formula; case; functional; remark; peak cross-section of the O K-edge absorption (1st of 4 peaks) [Mb]; peak cross-section of the O K-edge absorption (2nd of 4 peaks) [Mb]; peak cross-section of the O K-edge absorption (3rd of 4 peaks) [Mb]; peak cross-section of the O K-edge absorption (4th of 4 peaks) [Mb]
reduced-density amorphous InGaZnO4 (ρ = 5.24 g cm⁻³); O atom (neighbours Ga at 1.87 Å (which has 4 O), Zn at 1.90 Å (4 O), Zn at 1.91 Å (4 O)), defect-free, quenched sample 4, 1 eV broadening, energy scale calibrated to ZnO's measured peak; r2SCAN with half a core hole; "not checked against measurements; a learned potential made the glass"; 1.16; 0.94; 0.62; 0.44